Task: estimate the the study of adsorption in HSE06 (starting from r2SCAN's structures) result for a (10-1)-oriented surface of monoclinic GaCs6Sb3 in P21/m.
Answer: energy of adsorption of CO from the Heyd–Scuseria–Ernzerhof (HSE06) functional -0.14 eV

Q: What does the study of adsorption in HSE06 (starting from r2SCAN+rVV10's structures) give for a (11-20)-oriented surface of trigonal Zr3TeCl7 in P3m1?
A: The energy of adsorption of CO from the Heyd–Scuseria–Ernzerhof (HSE06) functional is -0.71 eV.

Task: estimate the the study of adsorption in HSE06 (starting from r2SCAN+rVV10's structures) result for a (001)-oriented surface of tetragonal Bi3O2S3 in I4/mmm.
Answer: energy of adsorption of CO from the Heyd–Scuseria–Ernzerhof (HSE06) functional -0.06 eV

Task: estimate the the study of adsorption in HSE06 (starting from r2SCAN+rVV10's structures) result for a (110)-oriented surface of chalcopyrite magnesium germanium phosphide.
Answer: energy of adsorption of CO from the Heyd–Scuseria–Ernzerhof (HSE06) functional -0.44 eV

Q: What does the study of adsorption in HSE06 (starting from r2SCAN+rVV10's structures) give for a (100)-oriented surface of monoclinic HgAg2GeTe2S2 in C2?
A: The energy of adsorption of CO from the Heyd–Scuseria–Ernzerhof (HSE06) functional is -0.10 eV.

Task: estimate the the study of adsorption in HSE06 (starting from r2SCAN+rVV10's structures) result for a (110)-oriented surface of orthorhombic OsSi2 (osmium disilicide) in Cmce.
Answer: energy of adsorption of CO from the Heyd–Scuseria–Ernzerhof (HSE06) functional -1.67 eV

Q: What does the study of adsorption in HSE06 (starting from r2SCAN+rVV10's structures) give for a (100)-oriented surface of orthorhombic SnAg2Te2Se in Cmc21?
A: The energy of adsorption of CO from the Heyd–Scuseria–Ernzerhof (HSE06) functional is -0.11 eV.

Task: estimate the the study of adsorption in HSE06 (starting from r2SCAN's structures) result for a (110)-oriented surface of tetragonal AgGaTe2 (silver gallium telluride) in I-42d.
Answer: energy of adsorption of CO from the Heyd–Scuseria–Ernzerhof (HSE06) functional -0.12 eV

Q: What does the study of adsorption in HSE06 (starting from r2SCAN+rVV10's structures) give for a (0001)-oriented surface of hexagonal ordered MoTe1.5Se0.5 in P63/mmc (slab: large)?
A: The energy of adsorption of CO from the Heyd–Scuseria–Ernzerhof (HSE06) functional is 0.01 eV.

Task: estimate the the study of adsorption in HSE06 (starting from r2SCAN's structures) result for a (010)-oriented surface of monoclinic Bi2Rh3S2 in C2/m.
Answer: energy of adsorption of CO from the Heyd–Scuseria–Ernzerhof (HSE06) functional -2.08 eV

Task: estimate the the study of adsorption in HSE06 (starting from r2SCAN+rVV10's structures) result for a (101)-oriented surface of monoclinic AgHC2O2 in P21/c (slab: large).
Answer: energy of adsorption of CO from the Heyd–Scuseria–Ernzerhof (HSE06) functional -0.49 eV

Task: estimate the the study of adsorption in HSE06 (starting from r2SCAN's structures) result for a (31-1)-oriented surface of monoclinic ZnInGaO4 (indium gallium zinc oxide) in P2/m (slab: large).
Answer: energy of adsorption of CO from the Heyd–Scuseria–Ernzerhof (HSE06) functional -1.33 eV

Q: What does the study of adsorption in HSE06 (starting from r2SCAN+rVV10's structures) give for a (0001)-oriented surface of hexagonal ordered MoSe0.5S1.5 in P63/mmc (slab: large)?
A: The energy of adsorption of CO from the Heyd–Scuseria–Ernzerhof (HSE06) functional is 0.02 eV.

Q: What does the study of adsorption in HSE06 (starting from r2SCAN's structures) give for the (0001) surface of HfZr in P-6m2 (remark: on one of two sides that nearly tie)?
A: The energy of adsorption of CO from the Heyd–Scuseria–Ernzerhof (HSE06) functional is -3.495 eV.

Task: estimate the the study of adsorption in HSE06 (starting from r2SCAN's structures) result for the (101) surface of Y2Ir3Si5 in Ibam.
Answer: energy of adsorption of CO from the Heyd–Scuseria–Ernzerhof (HSE06) functional -1.816 eV

Q: What does the study of adsorption in HSE06 (starting from r2SCAN+rVV10's structures) give for the (0001) surface of BiGeTe3 in R-3 (slab: large)?
A: The energy of adsorption of CO from the Heyd–Scuseria–Ernzerhof (HSE06) functional is 0.00 eV.